In5AlAs6 (space group Pm) by hybrid DFT (HSE06) -> computed band gap 0.7 eV